Calculated properties

- low-density a-InGaZnO$_{4}$ model with ρ = 4.75 g·cm⁻³, O atom (bonded to 1 Ga and 3 Zn; 3.38 Å from the defect) at interstitial H (charge -1; as a hydroxyl; nearest metals Ga at 2.3 Å, Zn at 2.4 Å, In at 2.6 Å, Zn at 2.9 Å and In at 3.0 Å): LAK on r2SCAN geometries (remark: such values missed their lab check; a learned potential made the glass; metals trap two of the electrons, and in HSE06 such forms are almost never as stable as charge +1) ¹⁷O quadrupole coupling C_Q (eQV_zz/h) -1.43 MHz